* the reaction AlCl* → Al* + Cl* on Mo(110): optB88-vdW//rev-vdW-DF2 (remark: this method puts whole depositions too far uphill) ΔE_rxn (species adsorbed separately) -0.31 eV
* the reaction CH2OH* → CHOH* + H* on Al/Ir-terminated IrAl(110): r²SCAN+rVV10//rev-vdW-DF2 (remark: not checked against measurements) ΔE_rxn (species adsorbed separately) -0.35 eV
* reaction SiH4* → SiH3* + H* on Si-terminated tetragonal MoSi2(112) precovered with 4.0 N(CH3)2 per nm², supercell area of 1.24 nm²: RPBE//rev-vdW-DF2 (remark: not checked against measurements; an adsorbed state may be short-lived) ΔE_rxn (species adsorbed separately) 0.09 eV
* CCHC(a) → CHC(a) + C(a) on the ruthenium (10-11) surface: rev-vdW-DF2 (remark: not checked against measurements) ΔE_rxn (species adsorbed separately) -0.81 eV
* bare W(110), reaction Ru(tmm)(CO)3 → C7H5O3Ru* + H* (by C-H scission; Ru(tmm)(CO)3 = tricarbonyl(trimethylenemethane)ruthenium) at a full inhibitor layer of butanal (bound by butanal → C4H7O* + ½ H2; 4.0 per nm²), 1.48 nm² cell: optB88-vdW//r²SCAN+rVV10 (remark: not checked against measurements; the inhibitors move aside, over an unknown barrier) reaction energy from the separated reactants to the adsorbed products 1.30 eV
* the reaction CH3CHCH3* → CH3CCH3* + H* on N/Ti-terminated TiN(100): optB88-vdW//rev-vdW-DF2 (remark: not checked against measurements) ΔE_rxn (species adsorbed separately) 1.46 eV
* reaction Mo(N(CH3)2)4(NH2)* → Mo(N(CH3)2)3(NH2)* + N(CH3)2* on Mo/N-terminated β-Mo2N(001): r²SCAN+rVV10//rev-vdW-DF2 (remark: this method puts whole depositions too far uphill; may include the slab's own magnetism) ΔE_rxn (species adsorbed separately) -0.59 eV
* amorphous Si3N4 with 4.3 NH2 and 4.3 NH per 100 Å² of surface, reaction N-H* + SiPh(OMe)3 → N-SiPh(OMe)2* + MeOH (SiPh(OMe)3 = trimethoxy(phenyl)silane), surface cell area 1.16 nm²: rev-vdW-DF2//r²SCAN+rVV10 (remark: not checked against measurements; its edge-sharing tetrahedra may be unusually reactive; one patch of a glass that a learned potential made; the slab has a lower form) reaction energy from the separated reactants to the adsorbed products -0.49 eV, reaction energy between isolated reactants and isolated products -0.33 eV, gaseous product desorption energy 0.17 eV
* surface reaction COH* → CO* + H* on the Si-terminated IrSi(011) surface (axes b < a < c): RPBE//rev-vdW-DF2 (remark: not checked against measurements) ΔE_rxn (species adsorbed separately) -0.98 eV
* elementary step CHC(CF3)O* + O* → CC(CF3)O* + OH* on Ir(111): optB88-vdW//rev-vdW-DF2 (remark: not checked against measurements) ΔE_rxn (species adsorbed separately) 0.44 eV
* clean copper (111) surface, reaction toluidine → C7H8N* + H* (by C-H scission; toluidine = p-toluidine), surface cell area 0.88 nm²: RPBE//r²SCAN+rVV10 (remark: not checked against measurements) reaction energy from the separated reactants to the adsorbed products 1.90 eV
* α-AlF3(01-12) with one added AlF3 unit, ligand transfer F* + SiCl4 → Cl* + SiFCl3, which hands Cl to the added Al atom (originally bonded to 5 F), 1.92 nm² cell: rev-vdW-DF2//r²SCAN+rVV10 (remark: not checked against measurements; the product has a lower form) ΔE (separated reactants → separated products) 0.60 eV, energy change on desorption of the gaseous product 0.93 eV